Calculated properties

Q: What does r2SCAN give for the 17 O atoms (those within 4 Å of the defect) at an O vacancy holding two H (charge 0; as two H on metals; the missing O was bonded to 2 In and 2 Zn; nearest metals Zn at 1.8 Å, Zn at 2.0 Å, In at 2.2 Å, Ga at 3.4 Å and Ga at 3.5 Å) in a-InGaZnO4 (cooling rate 270 K/ps) (remark: not checked against measurements; a learned potential made the glass; includes a lasting rearrangement of the glass)?
A: The mean initial-state O 1s binding-energy shift (relative to the same atoms without the defect) is -0.14 eV.

Task: estimate the r2SCAN result for the 10 non-hydroxyl O atoms (those within 4 Å of the defect) at interstitial H (charge -1; as a hydroxyl; nearest metals Zn at 2.3 Å, In at 2.6 Å, In at 2.7 Å, In at 3.0 Å and In at 3.0 Å) in amorphous In-Ga-Zn oxide (In:Ga:Zn = 2:1:1) (remark: not checked against measurements; a learned potential made the glass; it may ionize in a larger cell; metals trap two of the electrons, and in HSE06 such forms are almost never as stable as charge +1; without the cell's charged background, about 0.2 eV higher per unit of positive charge).
Answer: mean initial-state O 1s binding-energy shift (relative to the same atoms without the defect) -0.05 eV

Task: estimate the r2SCAN result for the 11 non-hydroxyl O atoms (those within 4 Å of the defect) at interstitial H (charge -1; as a hydroxyl; nearest metals In at 2.4 Å, In at 2.5 Å, Ga at 2.6 Å, Zn at 2.7 Å and Zn at 2.8 Å) in amorphous oxide with a metal composition of In:Ga:Zn = 3:1:2 (remark: not checked against measurements; a learned potential made the glass; metals trap two of the electrons, and in HSE06 such forms are almost never as stable as charge +1; without the cell's charged background, about 0.2 eV higher per unit of positive charge).
Answer: mean initial-state O 1s binding-energy shift (relative to the same atoms without the defect) -0.13 eV

Q: What does r2SCAN give for the 10 non-hydroxyl O atoms (those within 4 Å of the defect) at interstitial H (charge +1; as a hydroxyl; nearest metals In at 2.5 Å, In at 2.8 Å, In at 2.9 Å, In at 3.1 Å and In at 3.1 Å) in amorphous oxide with a metal composition of In:Ga:Zn = 3:1:1 (remark: not checked against measurements; a learned potential made the glass; without the cell's charged background, about 0.2 eV higher per unit of positive charge)?
A: The mean initial-state O 1s binding-energy shift (relative to the same atoms without the defect) is 0.14 eV.

Q: What does r2SCAN give for the 12 O atoms (those within 4 Å of the defect) at an O vacancy holding one H (charge -1; as H on metal; the missing O was bonded to 1 Ga and 2 Zn; nearest metals Ga at 1.9 Å, Zn at 2.0 Å, Zn at 2.5 Å, Zn at 3.5 Å and Zn at 3.6 Å) in amorphous oxide with a metal composition of In:Ga:Zn = 1:1:4 (remark: not checked against measurements; a learned potential made the glass; metals trap two of the electrons, and in HSE06 such forms are almost never as stable as charge +1; includes a lasting rearrangement of the glass; without the cell's charged background, about 0.2 eV higher per unit of positive charge)?
A: The mean initial-state O 1s binding-energy shift (relative to the same atoms without the defect) is 0.13 eV.

Task: estimate the r2SCAN result for the 13 O atoms (those within 4 Å of the defect) at an O vacancy holding one H (charge +1; as H on metal; the missing O was bonded to 2 In and 2 Zn; nearest metals Zn at 1.8 Å, In at 2.2 Å, In at 2.4 Å, Zn at 2.6 Å and Zn at 3.0 Å) in amorphous In-Zn oxide (In:Zn = 1:3) (remark: not checked against measurements; a learned potential made the glass; without the cell's charged background, about 0.2 eV higher per unit of positive charge).
Answer: mean initial-state O 1s binding-energy shift (relative to the same atoms without the defect) 0.12 eV

Q: What does r2SCAN give for the 11 non-hydroxyl O atoms (those within 4 Å of the defect) at interstitial H (charge +1; as a hydroxyl; nearest metals In at 2.5 Å, In at 2.6 Å, Ga at 2.6 Å, In at 2.6 Å and In at 2.7 Å) in amorphous indium gallium oxide with an atomic In:Ga ratio of 2:1 (remark: not checked against measurements; a learned potential made the glass; without the cell's charged background, about 0.2 eV higher per unit of positive charge)?
A: The mean initial-state O 1s binding-energy shift (relative to the same atoms without the defect) is 0.15 eV.

Q: What does r2SCAN give for the 11 non-hydroxyl O atoms (those within 4 Å of the defect) at interstitial H (charge -1; as a hydroxyl; nearest metals Zn at 2.4 Å, In at 2.4 Å, In at 2.8 Å, Zn at 3.0 Å and In at 3.0 Å) in amorphous indium zinc oxide with an atomic In:Zn ratio of 1:2 (remark: not checked against measurements; a learned potential made the glass; it may ionize in a larger cell; metals trap two of the electrons, and in HSE06 such forms are almost never as stable as charge +1; without the cell's charged background, about 0.2 eV higher per unit of positive charge)?
A: The mean initial-state O 1s binding-energy shift (relative to the same atoms without the defect) is -0.01 eV.

Q: What does r2SCAN give for the 12 non-hydroxyl O atoms (those within 4 Å of the defect) at interstitial H (charge -1; as a hydroxyl; nearest metals Zn at 2.4 Å, Zn at 2.5 Å, Ga at 2.5 Å, Zn at 2.8 Å and In at 3.1 Å) in amorphous In-Ga-Zn oxide (In:Ga:Zn = 1:3:2) (remark: not checked against measurements; a learned potential made the glass; metals trap two of the electrons, and in HSE06 such forms are almost never as stable as charge +1; includes a lasting rearrangement of the glass; without the cell's charged background, about 0.2 eV higher per unit of positive charge)?
A: The mean initial-state O 1s binding-energy shift (relative to the same atoms without the defect) is -0.12 eV.

Task: estimate the r2SCAN result for the 12 O atoms (those within 4 Å of the defect) at an O vacancy (charge 0; the missing O was bonded to 1 Ga and 3 Zn; nearest metals Ga at 1.6 Å, Zn at 1.6 Å, Zn at 1.9 Å, Zn at 2.5 Å and Zn at 3.3 Å) in amorphous oxide with a metal composition of In:Ga:Zn = 1:3:6 (remark: not checked against measurements; a learned potential made the glass).
Answer: mean initial-state O 1s binding-energy shift (relative to the same atoms without the defect) 0.00 eV

Task: estimate the r2SCAN result for the 14 O atoms (those within 4 Å of the defect) at an O vacancy (charge 0; the missing O was bonded to 4 In; nearest metals In at 1.7 Å, In at 2.1 Å, In at 2.5 Å, In at 2.6 Å and Ga at 3.8 Å) in amorphous In-Ga oxide (In:Ga = 1:1) (remark: not checked against measurements; a learned potential made the glass; includes a lasting rearrangement of the glass).
Answer: mean initial-state O 1s binding-energy shift (relative to the same atoms without the defect) -0.05 eV

Q: What does r2SCAN give for the 102 O atoms in amorphous In-Ga-Zn oxide (In:Ga:Zn = 3:2:1) (defect-free, quenched sample 1) (remark: not checked against measurements; a learned potential made the glass)?
A: The mean initial-state O 1s binding-energy shift (of the 19 bonded to 2 In and 1 Ga, relative to the mean of all) is -0.05 eV, the mean initial-state O 1s binding-energy shift (of the 7 bonded to 2 In and 2 Ga, relative to the mean of all) is 0.48 eV, the mean initial-state O 1s binding-energy shift (of the 7 bonded to 2 In, 1 Ga and 1 Zn, relative to the mean of all) is 0.10 eV, the mean initial-state O 1s binding-energy shift (of the 4 bonded to 2 In and 1 Zn, relative to the mean of all) is -0.48 eV, the mean initial-state O 1s binding-energy shift (of the 8 bonded to 3 In, relative to the mean of all) is -0.39 eV and the mean initial-state O 1s binding-energy shift (of the 12 bonded to 3 In and 1 Ga, relative to the mean of all) is 0.01 eV.

Task: estimate the r2SCAN result for the 10 O atoms (those within 4 Å of the defect) at an O vacancy (charge +2; the missing O was bonded to 3 In and 1 Ga; nearest metals In at 2.2 Å, In at 2.4 Å, Ga at 2.6 Å, In at 2.8 Å and In at 3.8 Å) in amorphous oxide with a metal composition of In:Ga:Zn = 4:1:1 (remark: not checked against measurements; a learned potential made the glass; without the cell's charged background, about 0.2 eV higher per unit of positive charge).
Answer: mean initial-state O 1s binding-energy shift (relative to the same atoms without the defect) 0.21 eV

Task: estimate the PBEsol on HSE06+D3(BJ) geometries result for the model's 10 O atoms bonded to two Hf in the amorphous HfO2 in a stack of amorphous HfO2 on monolayer WSe2 (remark: atoms' shifts narrowly missed their lab check; one small model of the interface).
Answer: mean initial-state O 1s binding-energy shift (relative to the mean line inside the amorphous HfO2) -0.65 eV, lowest initial-state O 1s binding-energy shift (relative to the mean line inside the amorphous HfO2) -1.04 eV and highest initial-state O 1s binding-energy shift (relative to the mean line inside the amorphous HfO2) -0.42 eV

Task: estimate the r2SCAN result for the 8 non-hydroxyl O atoms (those within 4 Å of the defect) at interstitial H (charge -1; as a hydroxyl; nearest metals Ga at 2.3 Å, In at 2.4 Å, In at 2.4 Å, Zn at 2.5 Å and Ga at 2.5 Å) in amorphous oxide with a metal composition of In:Ga:Zn = 2:2:1 (remark: not checked against measurements; a learned potential made the glass; it may ionize in a larger cell; metals trap two of the electrons, and in HSE06 such forms are almost never as stable as charge +1; without the cell's charged background, about 0.2 eV higher per unit of positive charge).
Answer: mean initial-state O 1s binding-energy shift (relative to the same atoms without the defect) 0.05 eV

Q: What does r2SCAN give for the 12 O atoms (those within 4 Å of the defect) at an O vacancy (charge 0; the missing O was bonded to 2 In, 1 Ga and 1 Zn; nearest metals Ga at 1.8 Å, In at 2.1 Å, In at 2.1 Å, Zn at 2.5 Å and Ga at 3.5 Å) in amorphous oxide with a metal composition of In:Ga:Zn = 5:1:3 (remark: not checked against measurements; a learned potential made the glass)?
A: The mean initial-state O 1s binding-energy shift (relative to the same atoms without the defect) is -0.01 eV.

Task: estimate the r2SCAN result for the 12 O atoms (those within 4 Å of the defect) at an O vacancy (charge +2; the missing O was bonded to 4 Zn; nearest metals Zn at 1.9 Å, Zn at 2.0 Å, Zn at 2.1 Å, Zn at 2.5 Å and Zn at 2.9 Å) in amorphous In-Zn oxide (In:Zn = 1:5) (remark: not checked against measurements; a learned potential made the glass; without the cell's charged background, about 0.2 eV higher per unit of positive charge).
Answer: mean initial-state O 1s binding-energy shift (relative to the same atoms without the defect) 0.03 eV

Q: What does PBEsol on HSE06 geometries give for the model's 4 O atoms bonded to two Al and two Hf in the orthorhombic HfO2 in a stack of HfO2 (orthorhombic, (100) orientation) on Al2O3 (amorphous) (remark: atoms' shifts narrowly missed their lab check; one small model of the interface)?
A: The mean initial-state O 1s binding-energy shift (relative to the mean line inside the orthorhombic HfO2) is -0.04 eV, the lowest initial-state O 1s binding-energy shift (relative to the mean line inside the orthorhombic HfO2) is -0.16 eV and the highest initial-state O 1s binding-energy shift (relative to the mean line inside the orthorhombic HfO2) is 0.10 eV.

Task: estimate the r2SCAN result for the 13 O atoms (those within 4 Å of the defect) at an O vacancy (charge 0; the missing O was bonded to 1 In, 1 Ga and 1 Zn; nearest metals Zn at 1.7 Å, In at 1.8 Å, Ga at 2.4 Å, Zn at 2.9 Å and In at 3.2 Å) in amorphous oxide with a metal composition of In:Ga:Zn = 2:1:2 (remark: not checked against measurements; a learned potential made the glass).
Answer: mean initial-state O 1s binding-energy shift (relative to the same atoms without the defect) 0.11 eV

Task: estimate the r2SCAN result for the 12 O atoms (those within 4 Å of the defect) at an O vacancy holding one H (charge +1; as H on metal; the missing O was bonded to 3 Ga; nearest metals Ga at 1.8 Å, Ga at 1.8 Å, Ga at 2.6 Å, Ga at 3.1 Å and Ga at 3.4 Å) in Ga2O3 in the amorphous state (remark: not checked against measurements; a learned potential made the glass; without the cell's charged background, about 0.2 eV higher per unit of positive charge).
Answer: mean initial-state O 1s binding-energy shift (relative to the same atoms without the defect) 0.20 eV

Task: estimate the PBEsol on r2SCAN geometries result for the model's 47 O atoms bonded to four Hf in the monoclinic HfO2(010) in a stack of monoclinic HfO2(010) between W(110) electrodes (remark: atoms' shifts narrowly missed their lab check; one small model of the interface; the shift's zero is unsure by a few tenths of an eV).
Answer: mean initial-state O 1s binding-energy shift (relative to the mean line 3 to 5.5 Å from the metal in the monoclinic HfO2(010)) 0.22 eV, lowest initial-state O 1s binding-energy shift (relative to the mean line 3 to 5.5 Å from the metal in the monoclinic HfO2(010)) -0.17 eV and highest initial-state O 1s binding-energy shift (relative to the mean line 3 to 5.5 Å from the metal in the monoclinic HfO2(010)) 0.65 eV

Q: What does r2SCAN give for the 12 O atoms (those within 4 Å of the defect) at an O vacancy (charge +2; the missing O was bonded to 4 Ga; nearest metals Ga at 2.2 Å, Ga at 2.2 Å, Ga at 2.5 Å, Ga at 2.7 Å and Ga at 3.5 Å) in amorphous In-Ga oxide (In:Ga = 1:5) (remark: not checked against measurements; a learned potential made the glass; without the cell's charged background, about 0.2 eV higher per unit of positive charge)?
A: The mean initial-state O 1s binding-energy shift (relative to the same atoms without the defect) is 0.17 eV.

Q: What does PBEsol on HSE06 geometries give for the model's 2 O atoms bonded to two Hf and one Si in the amorphous SiO2 on the channel's lower face in a stack of HfO2/SiO2 on a (110)-oriented silicon substrate (remark: atoms' shifts narrowly missed their lab check; one small model of the interface; includes this model's interface dipole)?
A: The mean initial-state O 1s binding-energy shift (relative to the mean line inside the amorphous SiO2 on the channel's upper face) is 0.20 eV, the lowest initial-state O 1s binding-energy shift (relative to the mean line inside the amorphous SiO2 on the channel's upper face) is 0.08 eV and the highest initial-state O 1s binding-energy shift (relative to the mean line inside the amorphous SiO2 on the channel's upper face) is 0.32 eV.

Task: estimate the r2SCAN result for the 9 non-hydroxyl O atoms (those within 4 Å of the defect) at interstitial H (charge -1; as a hydroxyl; nearest metals Zn at 2.3 Å, Zn at 2.4 Å, In at 2.7 Å, In at 2.7 Å and In at 3.1 Å) in amorphous In-Ga-Zn oxide (In:Ga:Zn = 5:1:6) (remark: not checked against measurements; a learned potential made the glass; metals trap two of the electrons, and in HSE06 such forms are almost never as stable as charge +1; includes a lasting rearrangement of the glass; without the cell's charged background, about 0.2 eV higher per unit of positive charge).
Answer: mean initial-state O 1s binding-energy shift (relative to the same atoms without the defect) -0.03 eV